Calculated properties

Nb3Ir [Pm-3n], Sb substituting for Ir, 12.5% Sb
functional: HISS
density of states within about 0.4 eV of the Fermi energy: 0.502 states/eV per atom

Mg<sub>2</sub>Sc<sub>3</sub>Hf [P4/mmm], point defect V<sub>Mg</sub><sup>0</sup>, 24-atom cell
functional: HSE
density of states within about 0.4 eV of the Fermi energy: 0.803 states/eV per atom

Rb2RuCl4Br2 [I4/mmm]
functional: AM05
density of states within about 0.4 eV of the Fermi energy: 0.466 states/eV per atom
spin polarization P close to the Fermi level: -83.10 %
maximum local spin moment: 1.406 μ_B

Ca<sub>2</sub>Au<sub>3</sub>InGa<sub>4</sub> [P-4m2], point defect Tl<sub>In</sub>, 1 in 4
functional: r²SCAN
density of states within about 0.4 eV of the Fermi energy: 0.362 states/eV per atom

Zr<sub>3</sub>CoNiSi<sub>3</sub> [Amm2]
functional: GGA-PBEsol
density of states within about 0.4 eV of the Fermi energy: 0.712 states/eV per atom

IrPt<sub>2</sub>PdSi<sub>4</sub> [Pm], point defect Ge<sub>Si</sub> (site 4 of 4), 12.5% Ge
functional: revTPSS
density of states within about 0.4 eV of the Fermi energy: 0.243 states/eV per atom

V<sub>2</sub>CoNi<sub>2</sub>Si<sub>4</sub> [P3m1]
functional: r²SCAN
density of states within about 0.4 eV of the Fermi energy: 0.479 states/eV per atom
spin polarization P close to the Fermi level: 29.81 %
maximum local spin moment: 0.736 μ_B

ScPt12Sn3 [P4/mmm]
functional: r²SCAN
density of states within about 0.4 eV of the Fermi energy: 0.418 states/eV per atom

W<sub>3</sub>MoRu<sub>12</sub> [Pmm2], point defect V<sub>Ru</sub><sup>0</sup> (site 2 of 8), 32-atom cell
functional: optPBE-vdW
density of states within about 0.4 eV of the Fermi energy: 0.995 states/eV per atom

AgMnTiS4 [Imma], Cu substituting for Ag, 1 in 4
functional: HSE
density of states within about 0.4 eV of the Fermi energy: 0.197 states/eV per atom
cell spin magnetic moment: 0.008 μ_B
maximum local spin moment: 3.818 μ_B

Y<sub>2</sub>IrGa<sub>3</sub> [P6<sub>3</sub>/mmc]
functional: HISS
density of states within about 0.4 eV of the Fermi energy: 0.181 states/eV per atom

UCu5 [F-43m], neutral Cu-on-U antisite, 24-atom cell
functional: GGA-PBEsol
remark: doubtful
density of states within about 0.4 eV of the Fermi energy: 1.199 states/eV per atom
maximum local spin moment: 1.518 μ_B